First-principles data

Formula & Space group & Case & Theory & Surface formation energy [J/m²] \\
\hline
O3YZr & C2 & (21-1) facet & DFT (r2SCAN) & 0.97 \\